DFT results

r2SCAN run on Pd5Al2 (C2/c), (001) surface, 7.1 Å film finished: workfunction = 4.52 eV
r2SCAN run on MoN (P63/mmc), Ce substituting for Mo (site 1 of 2), 1 in 16 finished: lattice parameter along the a axis = 2.872 Å, unit-cell edge length c = 11.53 Å, avg. dopant–NN distance (6 neighbors) = 2.364 Å, change in average atomic volume = 3.081 %
HSE06 run on Al₄HfNi₂Y (Amm2), Al_Ni⁰ center (next to 6 Al and 3 Hf), 32-atom supercell finished: electronic density of states near the Fermi level (within about 0.4 eV) = 0.262 states/eV per atom
SevenNet-l3i5 (machine-learned potential) run on Fe₂Ge₃ (P4̄c2), Cᵢ⁰ center, 40-site supercell, μ_Ge at the Ge-rich limit finished: ΔEf = 2.46 eV
HSE06 run on Si4C3Ge (Pmc21), (010) surface, 11.3 Å film finished: mean nearest-neighbour (NN) spacing = 1.929 Å, film thickness (nucleus to nucleus) = 10.41 Å, smallest interatomic separation = 1.747 Å
r2SCAN run on GeHfMo (100) surface (Pnma), film thickness 3.5 Å finished: electronic density of states near the Fermi level (within about 0.2 eV) = 0.861 states/eV per atom
MACE-MPA-0 (machine-learned potential) run on Nb₈NiPt₃ (C2/m) finished: GH = 48.27 GPa, Hill-averaged Young's modulus = 133.6 GPa, highest Γ-point phonon frequency of the simulation cell = 208.9 cm-1, ΔE_mix vs. Fmmm Nb₂Pt and Fmmm Nb₂Ni = -3.373 meV/atom, Voigt-Reuss-Hill Poisson ratio ν_VRH = 0.384, longitudinal wave velocity of the polycrystalline aggregate = 4.739 km/s
SCAN run on CsKNa₂Te₂ (101̄0) surface (P3̄m1), film thickness 18.5 Å finished: conduction band minimum below the vacuum level = 2.51 eV
HSE06 run on Rh4CoNi5 (C2/m), (100) surface, 6.4 Å film (remark: doubtful: the run may have ended in a false, metastable or unconverged electronic or spin state) finished: net spin moment = 1.26 μB per atom
r2SCAN run on Ru₅SiTi₄ (110) surface (P4/mmm), film thickness 8.6 Å finished: surface formation energy = 2.53 J/m^2
r2SCAN+SOC run on Au₂Ba₆PtZn (R3), Ptᵢ⁰ center, 30-atom supercell finished: electronic density of states near the Fermi level (within about 0.4 eV) = 0.723 states/eV per atom
HSE06 run on Mo₃Pt₅ (Cmmm) finished: mean atomic volume = 15.0 Å3/atom
PBEsol run on C₃CrTaTi (Cm), Mn_Cr center (site 2 of 2), 1 in every 4 substituted (remark: doubtful: the cells may differ in a second way, such as a distortion that only some of them made, so their differences needn't come from the stated change) finished: ΔE_sub = 0.10 eV
HSE06 run on FeNi₃Pd (001) surface (P1̄), film thickness 10.7 Å (remark: doubtful: it includes the strain energy of another functional's geometry) finished: surface formation energy = 1.98 J/m^2
HSE06 run on AlLuMgO₄ (R3m), V_O⁰ center (next to 1 Al and 3 Mg), 28-atom supercell, referenced to the pure elements (remark: doubtful: it includes the strain energy of another functional's geometry) finished: ΔEf = 6.57 eV
r2SCAN run on SnGeO4 (Pmmm), (001) surface, 9.8 Å film finished: surface formation energy = 1.25 J/m^2
vdW-DF3-opt2 run on Au₄CuGa (010) surface (Cmmm), film thickness 10.9 Å (remark: doubtful: it includes the strain energy of another functional's geometry) finished: surface formation energy = 1.04 J/m^2
r2SCAN+D3(BJ) run on Mo (Im-3m), Zr substituting for Mo, 1 in 32 (remark: doubtful) finished: ΔE_sub = -0.20 eV
LDA run on ClN₂Sr₂ (C2/c) finished: electronic density of states near the Fermi level (within about 0.2 eV) = 0.456 states/eV per atom
HSE06 run on Ir4Mg3Si (Fmmm) finished: mean atomic volume = 13.9 Å3/atom
SCAN+rVV10 run on IrPTe (Pca21), (010) surface, 6.1 Å film (remark: doubtful: it includes the strain energy of another functional's geometry) finished: surface formation energy = 1.08 J/m^2
BEEF-vdW run on Cu₂FeSe₄Si (Fmm2), Ga_Si center, 1 in every 4 substituted (remark: doubtful) finished: M_tot per cell = 0.205 Bohr magnetons, max. atomic spin moment ms = 3.133 Bohr magnetons
PBEsol run on Cs₂Se (010) surface (Fdd2), film thickness 9.6 Å finished: E_vac − E_VBM = 2.66 eV
r2SCAN+SOC run on Co₄NbW (P3̄m1), Ti_Nb center, 1 in every 6 substituted finished: electronic density of states near the Fermi level (within about 0.4 eV) = 1.416 states/eV per atom